First-principles data

Q: What does r2SCAN+rVV10 give for the reaction O-H* + RuCpEt(CO)2 → O-Ru(C5H5)(CO)2* + C2H6 (RuCpEt(CO)2 = dicarbonyl(cyclopentadienyl)(ethyl)ruthenium) at a full inhibitor layer of bis(dimethylamino)dimethylsilane (bound by SiMe2(NMe2)2 + H* → SiC4H12N* + C2H7N; 2.1 per nm²), less one molecule per cell, on non-crystalline SiO$_2$ with 4.1 surface OH groups per square nanometer (simulation cell cross-section 1.45 nm²) (remark: one patch of a glass that a learned potential made; the reference layer relaxed to a lower form; the slab has a lower form)?
A: The reacting H-C distance at the transition state is 1.32 Å, the reacting Ru-O distance at the transition state is 2.97 Å, the reacting O-H distance at the transition state is 1.40 Å and the reacting Ru-C distance at the transition state is 2.42 Å.